First-principles data

- Rb2VCl3F [Immm]: DFT (LDA) (remark: not the ground state; doubtful: it includes the strain energy of another functional's geometry) heat of formation -2.0 eV/atom
- trigonal LiAu2ZnAl [No. 156]: SevenNet-0 (machine-learned potential) heat of formation -0.4 eV/atom
- Mo2WAl9 [Fmmm]: hybrid DFT (HSE06) heat of formation -0.2 eV/atom
- hexagonal V5WN6 [No. 189]: revTPSS (remark: doubtful: it includes the strain energy of another functional's geometry) heat of formation -1.1 eV/atom